formula  symmetry  system  method  remark  result
KGdCuO3  C2/m  temperature: 300, mass of: K, mass: 133.0  Boltzmann equation in the hybrid HSE06, with K's mass set to 133  without scattering by spins  mean lattice thermal conductivity at 300 K by the Boltzmann equation in HSE06, with one element's mass changed 4.28 W/(m K); lattice thermal conductivity in its best direction at 300 K by the Boltzmann equation in HSE06, with one element's mass changed 6.20 W/(m K); lattice thermal conductivity in its worst direction at 300 K by the Boltzmann equation in HSE06, with one element's mass changed 2.09 W/(m K); ratio of the best direction's lattice thermal conductivity to the worst's at 300 K by the Boltzmann equation in HSE06, with one element's mass changed 2.96; mean lattice thermal conductivity with one isotope of each element at 300 K by the Boltzmann equation in HSE06, with one element's mass changed 4.32 W/(m K); lattice thermal conductivity along a at 300 K by the Boltzmann equation in HSE06, with one element's mass changed 4.54 W/(m K)
hexagonal CaSc4Ge3O13  P63, #173  -  HSE06  -  calculated least direct gap 5.77 eV; calculated band gap with spin-orbit coupling 5.77 eV
monoclinic Cu2ZrSe3  C2/m, #12  -  strained cells' stresses (r²SCAN+rVV10)  -  longitudinal modulus, as AMSET was given it 91 GPa
cubic K2LiInF6  Fm-3m, #225  (100) face  r2SCAN  -  surface energy 0.43 J/m²